Calculated properties

In at the [0001] Σ13 (31-40) symmetric tilt grain boundary in hcp Ru, one segregated atom for every 0.83 nm² of boundary by DFT-r2SCAN (remark: this method missed its lab check) → ΔE_seg for the most stable segregation site, bulk Ru substitutional reference (negative = attractive) -1.40 eV